DFT results

formula & space group & system & functional & remark & result \\
\hline
TiO₂ (rutile) & - & (101) epilayer on RuO₂ with no strain relaxation, P21/c structure, axes of the rutile prototype & PBEsol on r²SCAN+rVV10 geometries & not checked against measurements & mean Born effective charge Z*aa of Ti 6.53 e; bb component of the Born effective charge tensor averaged over Ti sites 6.22 e; mean Z*cc(Ti) 7.59 e; mean Born effective charge Z*aa of O -3.26 e; bb component of the Born effective charge tensor averaged over O sites -3.11 e; mean Z*cc(O) -3.79 e \\
amorphous In-Ga-Zn oxide (In:Ga:Zn = 2:1:1) & - & O atom (bonded to 1 In, 1 Ga and 1 Zn; 3.79 Å from the defect) at interstitial H (charge -1; as H on metal; nearest metals Ga at 1.8 Å, In at 2.0 Å, Zn at 2.5 Å, In at 3.1 Å and Ga at 3.2 Å) & r2SCAN meta-GGA & such values missed their lab check; a learned potential made the glass; usually not the lowest form at this charge & ¹⁷O C_Q 4.86 MHz; asymmetry parameter of the nuclear quadrupole interaction 0.44 \\
zinc-blende SiGe & F-43m & Hg on Si's site, an ordered alloy, in its lowest form at each charge & HSE06 hybrid DFT & the spin is unsure; not checked against measurements & P_min (q = 0), lowest principal value of the elastic dipole tensor Pij (P > 0 for expansion) 3.3 eV; middle principal value of the elastic dipole tensor Pij at q = 0 (positive = expands the crystal) 3.3 eV; largest principal value of the elastic dipole tensor in charge state 0 (positive for lattice expansion) 11.4 eV \\
initially bare Ag(100), after adsorbing 0.8 Cl per nm² & - & reaction HCl(g) → Cl(surface) + 1/2 H2(g), 1.33 nm² cell & rev-vdW-DF2//r²SCAN+rVV10 & r2SCAN+rVV10 missed its lab check & mean energy of reaction for building up this coverage from zero -0.92 eV \\
otherwise clean GaAs(111)A-2×2 & - & reaction CH3* → CH3(g) (desorption of a radical) at a surface Ga atom, with a bare neighbouring As atom, 1.66 nm² surface cell & RPBE//r²SCAN+rVV10 & not checked against measurements & energy cost of desorption 1.38 eV \\
bixbyite indium oxide & - & substitutional S impurity at the O site, charge +1, spin 1/2, about C1 symmetry, nucleus: In with 5 O at 2.08 to 2.34 Å and 1 S at 2.36 Å, 2.36 Å from the atom with the most spin & HSE06 hybrid DFT & this charge is never the stable one; the isotropic part lacks core polarization & isotropic hyperfine coupling constant a_iso for ¹¹⁵In -38.5 MHz; anisotropic ¹¹⁵In hyperfine interaction constant b (A∥ = a + 2b) 4.27 MHz \\
the reaction 1/2 [NiCl2]2(g) + 3 SiH4(g) → NiSi2(s) + SiCl2(g) + 6 H2(g) & - & - & ωB97M-V with measured sublimation enthalpies and rev-vdW-DF2's formation energy of the solid & this method missed its lab check & reaction enthalpy at 298 K -2.06 eV \\
selenium atom replacing molybdenum in a free-standing 2H-MoSe₂ monolayer & - & - & rev-vdW-DF2 & - & charge state with the lowest formation energy at midgap EF 0.00 e \\
Ti_2 cluster supported on a MoS₂ monolayer & - & no reaction with the surface & HSE06+D3(BJ)//r²SCAN+rVV10 & the same calculation in r2SCAN+rVV10 missed its lab check; rests on an intact structure that is metastable against reacting with the surface & energy of the heaped or upright form less the flat-lying form 1.95 eV \\
a-InZnO (In:Zn = 5:1) & - & O atom (bonded to 4 In; 3.44 Å from the defect) at interstitial H (charge -1; as H on metal; nearest metals In at 2.0 Å, In at 2.0 Å, In at 2.7 Å, In at 3.1 Å and In at 3.2 Å) & HSE06 on r²SCAN geometries & such values missed their lab check; a learned potential made the glass; usually not the lowest form at this charge; includes a lasting rearrangement of the glass & ¹⁷O C_Q -2.59 MHz \\
SiBr₂Cl₂(ads) → SiBrCl₂(ads) + Br(ads) on Si-terminated tetragonal WSi₂(112) & - & - & r²SCAN+rVV10//rev-vdW-DF2 & the same calculation in rev-vdW-DF2 missed its lab check & activation energy (Ea) relative to the adsorbed reactant state 0.46 eV; transition-state energy relative to the gas-phase reactant -0.03 eV \\
polar orthorhombic (Pca21) HfO₂ with Y on 6.25% of the cation sites and compensating vacancies on 1.56% of the O sites & - & (111) film, 0% epitaxial strain, one Hf₃₀Y₂O₆₃ SQS supercell & r²SCAN+rVV10 & - & theoretical density 10.129 g/cm³; effective frequency of the polar phonons 305 cm^-1 \\
gas-phase dissociative ionization e⁻ + MoCpCl → MoCp⁺ + Cl + 2 e⁻ & - & - & ωB97M-V//ωB97X-D3(BJ) & not checked against measurements & 0 K thermochemical limit for the reaction 11.06 eV \\
W_4/ZrN(100) (clean surface) & - & no reaction with the surface & DFT (PBEsol) & the same calculation in r2SCAN+rVV10 missed its lab check & energy of the heaped or upright form less the flat-lying form 2.41 eV \\
single fluorine atom substituted into the iridium lattice 1.8 Å beneath the (100) face & - & - & r²SCAN+rVV10 on rescaled rev-vdW-DF2 geometries & the same calculation in rev-vdW-DF2 missed its lab check on pure metals; the real surface reconstructs, unlike this one & reaction energy for substituting F for Ir, consuming HF(g) and yielding ½ H₂(g) and Ir(s) 4.41 eV; ΔE_seg (this site minus the equivalent site at 3.8 Å depth) 0.02 eV \\
the gas-phase dissociative ionization e⁻ + HfMe(OMe) → HfMe + OCH3⁺ (rearranged) + 2 e⁻ & - & - & B2GP-PLYP-D3(BJ)//ωB97X-D3(BJ) & not checked against measurements & 0 K thermochemical limit for the reaction 12.46 eV \\
polar orthorhombic (Pca21) Hf₀.₅Zr₀.₅O₂ with Mg on 3.12% of the cation sites and compensating vacancies on 1.56% of the O sites & - & -1% biaxially strained (001) film, disorder represented by a single Zr₁₆Hf₁₅MgO₆₃ SQS, concerted polarization flip, polar and spacer layers exchanging roles & r²SCAN+rVV10 & this method missed its lab check; real films switch at far lower fields & intrinsic coercive field from the maximum slope of the switching path, forward 11.8 MV/cm; intrinsic coercive field for backward switching, from the steepest slope of the energy path 10.4 MV/cm \\
aluminum–mercury neutral-atom pair in isolation & - & lowest-energy state found, separate α and β spatial orbitals & scalar-relativistic r²SCAN & - & ⟨S²⟩ at 2 Å 0.76; ⟨S²⟩ at 2.2 Å 0.76; ⟨S²⟩ at 2.4 Å 0.76; ⟨S²⟩ at 2.6 Å 0.76 \\
H-transfer step from adsorbed BH₂ to the Mo(321) surface, BH₂* → BH* + H* & - & - & r²SCAN+rVV10//rev-vdW-DF2 & the same calculation in rev-vdW-DF2 missed its lab check & activation energy (Ea) relative to the adsorbed reactant state 0.35 eV \\
one Cu atom on an ideal, vacancy-free GaS ML membrane (freestanding) & - & at its adsorption site & r²SCAN+rVV10 & - & net atomic charge of Cu from Bader analysis 0.36 e; Hirshfeld magnetic moment of Cu 0.28 μB; net spin moment 1 μB; minimum Cu–S separation 2.37 Å \\
Zn/Ti co-substituted wurtzite Al₀.₆₇Sc₀.₃₃N with cation-site fractions of 2.08% Zn and 2.08% Ti & - & no applied stress, one SQS realization with cell contents Al₃₀Sc₁₆TiZnN₄₈ & DFT-LDA & - & open-circuit LA velocity along c, vL^D 8.35 km/s \\
gas-phase ligand exchange Cu(iPr-amd) + Zn(C2H5)2 → Cu(C2H5) + Zn(iPr-amd)(C2H5) & - & iPr-amd: N,N'-diisopropylacetamidinate & PBE0-D3(BJ)//ωB97X-D3(BJ) & not checked against measurements & enthalpy of reaction at 298 K -35.1 kJ mol⁻¹ \\
gaseous pentaethoxotantalum (Ta(OEt)5) & - & C atom (bonded to 3 H and C; one of 5 alike), gas phase, single molecule & r²SCAN on r²SCAN+rVV10 geometries & - & ground-state partial charge on C from Bader analysis 0.00 e; Bader charge on core-ionised C, counting the hole's positive charge -1.11 e; spread of initial-state C 1s binding-energy shifts over like sites (maximum minus minimum) 0.16 eV \\
quartz (silica) & P3₂21 & substitutional Se impurity at the O site, charge -1, spin 1/2, about C1 symmetry, nucleus: O with 2 Si at 1.59 to 1.67 Å, 1.67 Å from the atom with the most spin & DD-PBE0 on HSE06 geometries & this charge is never the stable one & ¹⁷O isotropic hyperfine coupling constant -17.0 MHz; oxygen-17 anisotropic hyperfine constant b, defined by A∥ = a + 2b -2.52 MHz; ¹⁷O quadrupole coupling constant -5.28 MHz; net unpaired spin inside the atomic Voronoi polyhedron 0.017 electrons \\